First-principles data

hydroxylated (001) surface of monoclinic HfO2 with 7.6 bridging OH groups per nm², Ti atom (in C9H21O3Ti; bonded to 3 O, and to 3 O of the surface) of the adsorbed product of the step O-H* + Ti(OiPr)4 → O-Ti(OiPr)3* + iPrOH, surface concentration Γ = 0.95 nm⁻² / HSE06 ΔSCF on r2SCAN+rVV10 geometries (remark: not checked against measurements; the product may have lower forms; less sure for a transition metal in a compound) / core-level Ti 2p3/2 binding-energy shift (relative to Ti bonded to 4 O in gaseous Ti(OiPr)4): 0.36 eV
vacuum-separated ZrO2 (001) slab containing 6 cation planes and constructed from the non-centrosymmetric orthorhombic structure (space group Pca2_1), polar axis ∥ c, per 1×2 cell of 53 Å²: 2 OH⁻ on the positive face, 2 H⁺ on the negative face, 1 Zn-for-Zr substitutions, 1 O vacancy, with Zn in the surface cation layer at the positive end of the polarization / r2SCAN+rVV10 (remark: not checked against measurements; the doped film is only metastable) / mean effective coordination number of Zn: 3.8 / mean bond length of Zn: 2.006 Å / mean Bader charge of Zn: 1.33 e / shortest distance from Zn to O vacancy: 2.29 Å / mean change in the bond vectors far from the dopants: 0.01 Å
gaseous CrCp2 / PBE0-D3(BJ) (remark: a ground state's spin is unsure) / dipole moment: 0.40 D
MgZn3Se4 in P-43m, interstitial Ta, an ordered alloy / DFT-r2SCAN (remark: the spin is unsure; a lower state may be missing) / local moment on the Ta atom (charge +4, in its PAW sphere): 0.53 μB / local moment on the Ta atom (charge +3, in its PAW sphere): 1.24 μB / local moment on the Ta atom (charge +2, in its PAW sphere): 1.73 μB / local moment on the Ta atom (charge +1, in its PAW sphere): 1.25 μB
clean NiSi(010) (Pnma setting, b the shortest axis), C atom (bonded to H and 2 C, and to Si of the surface) of intact adsorbed pyrrole, surface concentration Γ = 0.89 nm⁻² / RPBE ΔSCF on r2SCAN+rVV10 geometries (remark: not checked against measurements; the thin slab distorts; the surface is metastable, as it has a lower form) / core-level C 1s binding-energy shift (relative to C bonded to H and 2 C in gaseous pyrrole, after adding the adsorbate-free surface's work function): -0.74 eV
the fourth transition state in the aqueous cleavage of the Al-As bond of Al(OH)2(H2O)-AsH2 (a cluster model of AlAs) by H3PO4, 3 further explicit waters, etchant at 1 mol/L, a path on which the metal first binds the new group; at this point: Al-As breaks / ωB97M-V/SMD//B3LYP-D4 / Al-As Wiberg bond order (bond to the leaving group): 0.16 / intrinsic atomic orbital charge on the central Al: 1.54 e / intrinsic atomic orbital charge on the leaving As: 0.16 e
rutile TiO2, clean (110) surface, ordered monolayer of the carboxylic acid C5H10O2 (R-COOH → RCOO* + H*, R = butyl, H* on a surface anion) / optB88-vdW on rev-vdW-DF2 geometries (remark: not checked against measurements; sensitive to the slab's thickness; a small difference, which magnifies errors; at one density or more, not every molecule is bonded to the surface; at one density or more, protons moved, so the layer isn't quite the equation's product) / reaction energy per added molecule (on going from 3.49 to 5.23 per nm², negative if favourable): -1.2 eV
clean Si(001)-2×1, calculated in a cell of four dimers, neutral S atom on Si's site, 1.18 nm² cell / RPBE//r2SCAN+rVV10 (remark: r2SCAN+rVV10 missed its lab check) / segregation energy from the ninth atomic layer to the top atomic layer (negative if favourable): -2.94 eV / segregation energy from the ninth atomic layer to the second atomic layer (negative if favourable): -1.04 eV / segregation energy from the ninth atomic layer to the third atomic layer (between the dimer rows) (negative if favourable): -0.28 eV / segregation energy from the ninth atomic layer to the third atomic layer (under a dimer row) (negative if favourable): -0.99 eV
clean Ta(110), ordered monolayer of the phosphonic acid C6H7O3P (R-PO(OH)2 → RPO3H* + ½ H2, R = phenyl), grafting density 3.72 molecules/nm², 2 per simulation cell / optB88-vdW on rev-vdW-DF2 geometries (remark: this kind of calculation missed its lab check; such changes were mostly too negative; noisy by about 0.05 eV; a ring has leant over, and binds through its carbons) / change in work function on coating: -0.93 eV
bare α-Al2O3(0001), surface O atom (bonded to Al, and to W of the adsorbate; 0.5 Å above the adsorbate-free surface's top heavy atom) beside the adsorbed product of the step WF5* → WF4* + F* (earlier: WF6 dissociates at its bond to F), coverage 0.73 per nm² / r2SCAN+rVV10 (remark: the product may have lower forms) / bond length O-Al: 2.14 Å / bond length O-W (to the adsorbate): 1.73 Å
Cu in Fm-3m, #225, Ge_Cu-O_i pair, cell with 108 lattice sites, defect–defect distance 3.23 Å, 3 bridging host atoms, O 6-fold coordinated to Cu / RPBE on rescaled r2SCAN geometries (remark: not checked against measurements; may not be converged with the k-mesh) / binding energy (positive if they attract): 0.017 eV
Rh in Fm-3m, #225, solute element Cu at the (111)-oriented free surface, vicinal (332) face without reconstruction, 12.3 Å terraces separated by close-packed B ledges (triangular microfacets), one ledge-attached Cu adatom per 8.0 Å of ledge / DFT-PBEsol (remark: converged only to about 0.04 eV) / change in the work function from the clean surface's: 0.03 eV